BaRh2F12 (P-1, #2), freestanding sheet, number of layers: 1 by r2SCAN+D3(BJ) -> electron affinity 8.55 eV
CaCuAs (I41md, #109), (110)-oriented surface, 5.8-Å-thick slab by r2SCAN -> electron affinity 3.26 eV
ordered ScAsS0.5Te2.5, freestanding sheet by r2SCAN (remark: doubtful) -> electron affinity 4.54 eV
ordered W0.75Mo0.25STe (Cm, #8), freestanding sheet, 2 layers thick by HISS -> electron affinity 3.72 eV
ZrTeS4, Se_S center (next to 2 Te and 1 Zr) in a sheet, 1/48 substitution by HSE06 (remark: doubtful: the cells may differ in a second way, such as a distortion that only some of them made, so their differences needn't come from the stated change) -> electron affinity 4.57 eV
ordered K1.5Na1.5Bi (P3m1, #156), (11-20)-oriented surface, 8.4-Å-thick slab by HSEsol -> electron affinity 2.59 eV
ordered Rb0.2Na0.8I (C2/m, #12), (100)-oriented surface, 13.4-Å-thick slab by N12 -> electron affinity 2.40 eV
Cd3O2Cl2 (P21/c, #14), (010)-oriented surface, 10.1-Å-thick slab by HSE06 -> electron affinity 4.35 eV
CrBO4 (I-4, #82), (100)-oriented surface, 4.6-Å-thick slab by MS1 -> electron affinity 6.47 eV
Hf5SSe8Te (Cm), sheet, 2 layers by vdW-DF2 -> electron affinity 5.21 eV
Mg3Hg2Se5 (I-4m2), (100) surface, 4.3 Å film by MS1 -> electron affinity 3.85 eV
TeO2 (tellurium dioxide) (Fdd2, #43), (010)-oriented surface, 7.9-Å-thick slab by HSE06 -> electron affinity 2.33 eV
Ta2WMoO11 (R3m, #160), freestanding sheet, 2 layers thick by HLE17 (remark: doubtful) -> electron affinity 8.06 eV
ordered SnSe1.5Te0.5 (Pmn21, #31), freestanding sheet, 2 layers thick by r2SCAN+D3(BJ) (remark: doubtful) -> electron affinity 5.16 eV
BeTlCl3 (C2/m, #12), (001)-oriented surface, 10.5-Å-thick slab by PBEsol -> electron affinity 2.86 eV
BaTiO3 (BTO) (P21/m, #11), (001)-oriented surface, 6.3-Å-thick slab by HISS -> electron affinity 0.90 eV [measured: BaTiO3 (P4mm): electron affinity 3.82 eV]
AsP5, neutral v_P center (site 4 of 5) in a sheet, 30 atoms/cell by PBEsol (remark: doubtful) -> electron affinity 4.76 eV
In2HfO5 (Cmcm), (001) surface, 5.4 Å film by PBEsol -> electron affinity 4.14 eV
marrite (AgPbAsS3), (001)-oriented surface, 3.6-Å-thick slab by r2SCAN -> electron affinity 3.54 eV
orthorhombic perovskite calcium ruthenium trioxide, (001)-oriented surface, 5.3-Å-thick slab by HSEsol (remark: doubtful) -> electron affinity 3.86 eV
ordered Mg0.25Hg0.75Se0.25Te0.75 (R3m, #160), (11-20)-oriented surface, 9.1-Å-thick slab by r2SCAN -> electron affinity 4.18 eV
ordered Ga0.5Al0.5P0.75As0.25 (P3m1, #156), (11-20)-oriented surface, 7.8-Å-thick slab by HISS+SOC -> electron affinity 3.54 eV
In3Ga3SSe5 (Cm, #8), freestanding sheet, number of layers: 1 by r2SCAN+D3(BJ) (remark: doubtful) -> electron affinity 4.06 eV
ordered MgSe0.5Te0.5 (R3m, #160), (11-20)-oriented surface, 6.6-Å-thick slab by r2SCAN -> electron affinity 2.98 eV